DFT results

Calculations on CaNiMoO(PO4)2 [Pnma] with r2SCAN+U yield a ⟨V_Bader⟩(Ca) of 12.8 Å3, a ⟨V_Bader⟩(Ni) of 9.1 Å3, a ⟨V_Bader⟩(Mo) of 11.2 Å3, a ⟨V_Bader⟩(P) of 2.8 Å3 and a ⟨V_Bader⟩(O) of 15.0 Å3.
With r2SCAN meta-GGA, we obtain for Ba4PdAu2 [C2/m] a closest Ba–Pd contact distance of 3.21 Å and a closest Ba–Au contact distance of 3.26 Å.
With r2SCAN+rVV10, we obtain for C15H10N2S [P-1] an electron effective mass of 2.90 m0.
Calculations on CaZnMn(AsO4)2(OH)·H2O [P1] with r2SCAN+U shifted to the HSE06 gap yield a long-wavelength refractive index of 1.80, an optical dielectric constant of 3.26, a n at 589 nm of 1.83, an optical birefringence (λ → ∞) of 0.127, a Δn at 589 nm of 0.143 and an Abbe no. of 37.
With r2SCAN+rVV10, we obtain for Ba5GeBr5 [C2/m] an average volume per atom of 39.7 Å3/atom.
Calculations on ThRuSi3 [I4mm] with r2SCAN meta-GGA yield a n(Si 3p) per atom summed over filled states of 2.6 and a Si 3p-band center vs. E_F (occupied states) of -3.88 eV.
Calculations on Sc2PuI6 [C2/m] with HSE06 hybrid DFT yield a calculated bandgap energy of 0.50 eV.
With r2SCAN meta-GGA, we obtain for CePd2Zn3 [P6/mmm] a closest Pd–Zn contact distance of 2.64 Å and a closest Ce–Pd contact distance of 3.09 Å.